DFT results

r2SCAN predicts that CaReO4 in Pbcn has a volume of 14 Å³ per atom.
r2SCAN+rVV10 predicts that Ca2SeAt2 in R-3m, rhombohedral has a distance to the next valence band of 0.00 eV.
r2SCAN predicts that CaYS2 in P4/mmm, tetragonal has a reflectance (450 nm) of 3 %, a reflectance (550 nm) of 17 %, a reflectance (633 nm) of 55 % and a reflectance (650 nm) of 60 %.
r2SCAN+rVV10 predicts that C10H7BrClNO in P-1, triclinic has a quadrupole coupling size (N) of 4.09 MHz, a highest NQR line (N) of 3.08 MHz, a field gradient Vzz (Br) of 71.6 ×10²¹ V/m², a field gradient's asymmetry (Br) of 0.03, a quadrupole coupling size (Br) of 534 MHz and a highest NQR line (Br) of 267 MHz.
r2SCAN predicts that Sr2Ru2As2N in C2/m, monoclinic has a reflectance (450 nm) of 41 %, a reflectance (550 nm) of 46 %, a reflectance (633 nm) of 44 % and a reflectance (650 nm) of 45 %.
r2SCAN gives ScNi2Sb2 in P4/nmm, tetragonal a field gradient Vzz (Sc) of 1.27 ×10²¹ V/m², a field gradient's asymmetry (Sc) of 0.00, a quadrupole coupling size (Sc) of 6.75 MHz and a highest NQR line (Sc) of 1.45 MHz.
r2SCAN predicts that Sr2MgPt3Al4 in P-4m2, tetragonal has a states at the Fermi level of 0.57 per eV per atom.
r2SCAN gives Ta3Nb7 in C2/m, monoclinic a states at the Fermi level per eV per atom of its element (Ta 5d) of 1.13 and a states at the Fermi level per eV per atom of its element (Nb 4d) of 1.14.